First-principles data

formula; symmetry; case; theory; remark; result
a-SiO₂ (4.1 Si-CH₃/nm²); -; reaction MoCl5 → MoCl4(CH3)* + Cl* (in which the surface's Si-C bond parts, with what it took from the surface in brackets), 1.45 nm² supercell, gas pressure 10 Pa; transition-state theory on HSE06-D3(BJ)//r2SCAN+rVV10; "r2SCAN+rVV10 missed its lab check on sticking probabilities; may include the release of crowding strain; one patch of a glass that a learned potential made; the slab may have a lower form"; "Arrhenius Ea of the reaction from the adsorbed state at 250 °C 2.14 eV; lg(k/s⁻¹) for the reaction starting from the adsorbed state, 250 °C -9.3; lg(k_rev/s⁻¹), T = 250 °C -9.1; log10 of the reaction probability at 250 °C -19.9"
hcp-Ru STGB (112̄1)[11̄00] with Si solute; -; 0.84 nm² per solute atom; r2SCAN; "only its sign was checked against measurements; the host has moments that may be an artifact"; "ΔW_sep per solute atom (Rice-Wang), solute at the most stable site of either fracture surface, negative for embrittlement -1.19 eV; Δ(2γ_int), solute at its most stable site on either fracture surface -0.23 J m-2"
amorphous In-Ga-Zn-O (In:Ga:Zn = 2:1:1); -; O atom (bonded to 3 In and 1 Ga at 1.87 to 2.53 Å), defect-free, melt-quenched sample 2; r2SCAN with semicore states; "such values missed their lab check; a learned potential made the glass"; electric quadrupole coupling constant C_Q of the O-17 nucleus 2.51 MHz
the aqueous cleavage of the B-N bond of B(NH2)(OH)-NHB(NH2)2 (a cluster model of boron nitride) by HF with H3O⁺; -; 3 further explicit waters, etchant at 1 mol/L, its parts already together, associative path; PBE0-D3(BJ)/SMD//B3LYP-D4; "this method missed its lab check; no saddle was found, so a constrained structure stands in for it"; G_rel of the 3rd TS (B-N bond-breaking step, T = 25 °C, zero at isolated reactants) -14.2 kJ mol⁻¹
one Ru atom on free-standing graphene with a 555-777 divacancy; -; -; RPBE on r2SCAN+rVV10 geometries; the same calculation in r2SCAN+rVV10 missed its lab check; "depth of the deepest binding site below the free-atom energy (positive if bound) 2.46 eV; energy at the top of the pass-through barrier, relative to the atom far from the sheet 0.85 eV; energy at the most stable site relative to an adatom on the pristine sheet -1.55 eV; energy difference between the penetration transition state and an adatom on the pristine sheet, positive if the transition state is higher 1.77 eV"
single Cl atom inserted into amorphous Ti₃₇Al₂₇C₃₆; -; in one cell, at the highest saddle of the easiest endless path, with nearby atoms Al 2.35, Al 2.44, Ti 2.46, Ti 2.47, Ti 2.86 Å away, without zero-point energy; r2SCAN; "not checked against measurements; for H in metallic glasses such barriers are mostly above the measured ones; a learned potential made the glass"; activation energy Qp for permeation from gaseous Cl₂ on a per-atom basis 1.59 eV
4H-SiC(0001) with a monolayer of H (one on each outermost Si atom); -; etch step (*C)3SiH + NF2(g) → (*C)3Si• + NHF2(g) (NF2• taking H), 0.98 nm² slab model; HSE06-D3(BJ)//r2SCAN+rVV10 with a ωB97M-V cluster correction; "r2SCAN+rVV10 missed its lab check on barriers; on the hexagonally stacked one of this polytype's two terraces; semilocal DFT tends to lower or remove radicals' barriers"; "E(TS) − E(adsorbed reactants) 0.98 eV; ΔE‡ measured from the separated reactants 0.88 eV; E(TS) − E(adsorbed products) 0.29 eV; effective activation energy Ea,eff (largest rise from any state to any subsequent state, desorption included) 0.98 eV"
Si(100)-(2×1):H, one H per surface dimer atom; -; reaction Si-H* + HfCl4 → Si-Cl* + HfHCl3 (ligand's swap with surface hydrogen), lateral cell area of 1.18 nm²; r2SCAN+rVV10; -; "zero-point energy correction to the activation energy from the adsorbed state -0.02 eV; ZPE(TS) − ZPE(separated reactants) -0.01 eV; ZPE(adsorbed state before reaction) − ZPE(separated reactants) 0.01 eV; change in zero-point energy from the separated reactants to the separated products -0.03 eV"
one Rh atom on free-standing pristine monolayer 1T-TiS2; -; -; rev-vdW-DF2 on r2SCAN+rVV10 geometries; the same calculation in r2SCAN+rVV10 missed its lab check; "depth of the deepest binding site below the free-atom energy (positive if bound) 5.13 eV; energy at the top of the pass-through barrier, relative to the atom far from the sheet -3.46 eV"
rhombohedral Mo6 Na1 Se8; #148; at the r2SCAN equilibrium geometry; r2SCAN with spin–orbit coupling + Boltzmann transport with a constant mean free path; the same calculation in r2SCAN missed its lab check; "normal Hall coefficient at 295 K (low field along a, negative for n-type conduction) 16.0 ×10⁻¹⁰ m³/C; ordinary part of the weak-field Hall coefficient at 295 K for H//c (RH < 0 if electron-like) 6.18 ×10⁻¹⁰ m³/C; direction-averaged initial slope dρ_H/dB of the ordinary Hall resistivity at 295 K (negative if electron-like) 12.7 ×10⁻¹⁰ m³/C"
amorphous oxide of In and Ga in the atomic ratio 1:1; -; O atom (bonded to 1 In and 2 Ga at 1.81 to 2.15 Å), defect-free, melt-quenched sample 4; r2SCAN; "such values missed their lab check; a learned potential made the glass"; "electric quadrupole coupling constant C_Q of the O-17 nucleus 3.93 MHz; electric-field-gradient (EFG) asymmetry η 0.24"
single W atom adsorbed on a pseudomorphic Ag single layer on W(110); -; -; transition-state theory on r2SCAN+rVV10; "not checked against measurements; the clean slab's structure differs between functionals; the added element's arrangement is assumed; the prefactor is assumed, and may be tenfold off"; "Γex per path for adatom exchange with a surface atom at 25 °C 2.4 s⁻¹; Γex per path for adatom exchange with a surface atom at 100 °C 570 s⁻¹; Γex per path for adatom exchange with a surface atom at 250 °C 290000 s⁻¹; Γex per path for adatom exchange with a surface atom at 400 °C 9.4e+06 s⁻¹"
amorphous In-Ga-Zn-O (In:Ga:Zn = 2:2:1); -; "O atom (bonded to 2 In and 1 Ga; 2.88 Å from the defect) at interstitial H (charge +1; as a hydroxyl; nearest metals Ga at 2.4 Å, In at 2.5 Å, Ga at 2.7 Å, Ga at 2.8 Å and In at 3.2 Å)"; HSE06 on r2SCAN geometries; "such values missed their lab check; a learned potential made the glass"; electric quadrupole coupling constant C_Q of the O-17 nucleus 5.50 MHz
InGaZnO₄ in the amorphous state; -; "In atom (bonded to 5 O and 1 H; to 5 O without the defect; 2.24 Å from the defect) at an O vacancy holding one H (charge -1; as H on metal; the missing O was bonded to 2 Ga and 1 Zn; nearest metals In at 2.0 Å, In at 2.1 Å, In at 2.4 Å, Ga at 2.8 Å and Ga at 3.5 Å)"; r2SCAN; "such values missed their lab check, which had only other elements; a learned potential made the glass; it may ionize in a larger cell; metals trap two of the electrons, and in HSE06 such forms are almost never as stable as charge +1"; "indium-115 quadrupolar coupling C_Q -169 MHz; electric-field-gradient (EFG) asymmetry η 0.51"
gaseous ZrCl3(StBu); -; name: (tert-butanethiolato)trichlorozirconium; ωB97M-V without VV10//ωB97X-D3(BJ); -; permanent dipole moment (PDM) 3.14 D
an adatom of Mg on free-standing monolayer 2H-WSe2; -; -; HSE06; not checked against measurements; E_f^0 referenced to hcp magnesium 1.44 eV
reaction Ir(EtCp)(chd)* + O* → Ir(cyclo[CH2CHCHCHCHCH])(EtCp)* + OH* on Ir(211); -; chd: 1,3-cyclohexadiene; rev-vdW-DF2; this method puts whole depositions too far uphill; reaction energy for separately adsorbed reactants and products -1.01 eV
*AlHI₂ → *AlI₂ + *H on the Al/Co-terminated CoAl(110) facet; -; -; harmonic transition-state theory on r2SCAN+rVV10//rev-vdW-DF2; "the same calculation in rev-vdW-DF2 missed its lab check on barriers; an adsorbate has partly split; only an estimate, as no saddle converged; the slab's lower magnetic state isn't used"; "200 °C forward rate constant, log10(k/s⁻¹) 7.8; 300 °C forward rate constant, log10(k/s⁻¹) 8.6; 400 °C forward rate constant, log10(k/s⁻¹) 9.2"
Te-alloyed anatase TiO₂ with 1 Te on the Ti sublattice per 16 formula units; -; fully relaxed; PBEsol; "the same calculation in r2SCAN+rVV10 missed its lab check; these methods wrongly put other TiO2 phases below rutile"; E − E_rutile -35.5 meV per formula unit
amorphous In-Ga-Zn-O (In:Ga:Zn = 1:3:6); -; "Zn atom (bonded to 4 O; 2.51 Å from the defect) at interstitial H (charge -1; as a hydroxyl; nearest metals Zn at 2.5 Å, Zn at 2.6 Å, In at 2.7 Å, Ga at 3.0 Å and Zn at 3.0 Å)"; HSE06 on r2SCAN geometries; "such values missed their lab check; a learned potential made the glass; it may ionize in a larger cell; metals trap two of the electrons, and in HSE06 such forms are almost never as stable as charge +1; includes a lasting rearrangement of the glass"; ⁶⁷Zn quadrupole coupling C_Q (eQV_zz/h) 26.9 MHz
gaseous SiH3(NHMe); -; name: (methylamino)silane; ωB97M-V//ωB97X-D3(BJ); -; "N 2p component of the MO emptied upon vertical ionization 72 %; H 1s component of the MO emptied upon vertical ionization 22 %; r_rms (ionized orbital, vertical ionization) 1.6 Å"
unsupported (101) slab of rutile TiO₂ (space group P42/mnm) containing 3 cation layers; -; clean surface; one-shot HSE06 on r2SCAN+rVV10 orbitals and geometries; "not checked against measurements; one-shot gaps come out too wide in this compound; the k-mesh can miss a band edge"; "electron affinity referenced to the mean vacuum level of the two surfaces 3.56 eV; calculated E_gap (counting any surface states) 3.9 eV"
wurtzite GaN with Lu on 16.7% of the cation sites; -; (0001) film at 0% biaxial strain, one quasi-random Ga40Lu8N48 cell, single domain; r2SCAN; not checked against measurements; "second-order elastic constant C11 300 GPa; second-order elastic constant C12 132 GPa; second-order elastic constant C13 112 GPa; second-order elastic constant C33 294 GPa; second-order elastic constant C44 81 GPa"
splitting of a C6 chain into 2 CCC units (all species adsorbed) on the aluminum-terminated (100) face of RuAl; -; chain-C6: a chain of bare carbon atoms; RPBE//rev-vdW-DF2; not checked against measurements; reaction energy for separately adsorbed reactants and products 1.48 eV